{"compound": "Ir/Ir(111), single adatom at a B-type step with alternating Ir and Ge edge atoms", "method": "RPBE", "remark": "the adatom is metastable, as it's lower once it enters or rearranges the surface; the added element's arrangement is assumed", "energy at the step's foot relative to the terrace [eV]": -0.910}
{"compound": "a single Mo adatom at a close-packed step, with Ge in every second site of its edge, of Mo(110)", "method": "RPBE", "remark": "the adatom is metastable, as it's lower once it enters or rearranges the surface; the added element's arrangement is assumed", "energy at the step's foot relative to the terrace [eV]": -0.287}
{"compound": "single Ir adatom at a close-packed step on vicinal Rh(100)", "method": "RPBE", "energy at the step's foot relative to the terrace [eV]": -0.368}
{"compound": "one adsorbed tantalum atom at a step with a triangular microfacet (B type) on the (111) surface of copper", "method": "RPBE", "remark": "the adatom is metastable, as it's lower once it enters or rearranges the surface; functionals disagree on its spin", "energy at the step's foot relative to the terrace [eV]": -1.091}